DFT results

With MACE-MPA-0 (machine-learned potential), we obtain for La6LuScO2 [Fm-3m] (+0.5% biaxial strain in the (001) plane) a lowest zone-center optical phonon frequency (negative if imaginary) of -26.29 cm^-1.